Simulation summary

We ran r2SCAN on Pd5 Pt5 V1 (P1) and found that its sizes of spin moments (with spin-orbit coupling, V) is 1.20 μB, its sizes of spin moments (with spin-orbit coupling, Pt) is 0.13 μB and its net spin moment (with spin-orbit coupling) is 0.31 μB per formula unit.
When Ag1 C3 N1 O4 (Pbca) is calculated with r2SCAN, the hole mass (along c) is 1.5 m_e, the hole mass (along b) is 1.7 m_e and the hole mass (along a) is 5.2 m_e.
We ran r2SCAN on Ho1 In1 Zn1 (P63/mmc) and found that its bulk modulus is 73 GPa.
When Sr2RuGa (R3m) is calculated with r²SCAN+rVV10, the log moment slope with log volume is -0.79 and the hydrostatic bulk modulus is 25.0 GPa.